DFT results

crystal, symmetry, functional, average distance from the Ti site to its 10 nearest neighbors [Å]
ZrTaTiSi6, P2, r2SCAN, 2.715